Zr$_{2}$Cu$_{3}$ (P4/nmm, no. 129) by MACE-MPA-0 (machine-learned potential) → bulk modulus 113 GPa
WSnS$_{2}$Se$_{2}$ (P-3m1, no. 164) by r2SCAN+rVV10 (remark: without LO-TO splitting) → maximum zone-center phonon frequency (no LO-TO splitting) 377 cm-1
Ga$_{2}$Al$_{4}$N$_{5}$P (P3m1, no. 156), (11-20) biaxial strain, ε = +2.25% by PET-OMat-S (machine-learned potential) → lowest zone-center optical phonon frequency (negative if imaginary) 72.40 cm-1
VCu (Pm-3m) by BLYP → mean density of states in a window of roughly ±0.2 eV centred on E$_{F}$ 1.162 states/eV per atom, mean magnitude of the group velocity on the Fermi surface 2.160 10⁵ m/s
GaAl$_{3}$Sb$_{4}$ (P-43m, no. 215) by DFT-PBEsol → mean atomic volume 29 A^3/atom
InGaAlAs$_{3}$ (P6$_{3}$mc, no. 186) by DFT-PBEsol → lowest zone-center optical phonon frequency (negative if imaginary) 30.12 cm-1
CaRhAl (P-62m, no. 189) by DFT-HSE06 → mean atomic volume 19 A^3/atom
Mg6SSe2Te3 (Pm), +1.2% biaxial strain in the (100) plane by DFT (LDA) → strain-induced change in total energy 1.563 meV atom⁻¹, mean in-plane normal stress in the tension-positive convention 0.731 GPa
Sr4SbCl5 (Immm), on the lattice of Ba4SbCl5 by DFT-PBEsol (remark: without LO-TO splitting) → maximum zone-center phonon frequency (no LO-TO splitting) 160 cm-1
ZrVCu$_{2}$Ge$_{4}$ (P4mm, no. 99), in the NbVCu$_{2}$Ge$_{4}$ lattice by DFT-PBEsol → mean density of states in a window of roughly ±0.2 eV centred on E$_{F}$ 0.273 states/eV per atom
Nb$_{2}$Mn$_{3}$Si (R-3m, no. 166) by DFT-r2SCAN (remark: without LO-TO splitting) → maximum zone-center phonon frequency (no LO-TO splitting) 476 cm-1
TiTa$_{3}$C$_{2}$P$_{2}$ (P3m1, no. 156) by HSE03+SOC → calculated band gap E$_{g}$ 0.0 eV